Computed values

BaPd2P4 [I4/mmm], (110) surface, ending in half a plane of Ba over 2 P / r2SCAN / work function: 3.01 eV